DFT results

Compound	Case	Theory	Remark	Result
NH$_{3}$ adsorbed on NH-precovered Ir(111) with 7.8 NH per nm²	surface cell area 1.03 nm²	rev-vdW-DF2	this method missed its lab check on clean surfaces	adsorption energy E$_{ads}$ (negative = bound) -0.65 eV; E$_{ads}$ − E$_{ads}$(clean surface), positive if weaker 0.65 eV
gaseous Mg(NH2)(OiPr)	name: amido(isopropoxo)magnesium	ωB97M-V//ωB97X-D3(BJ)	-	N 2p character of the orbital vacated on vertical ionization 90 %; O 2p character of the orbital vacated on vertical ionization 7 %; RMS radius of the orbital vacated by vertical ionization 1.6 angstrom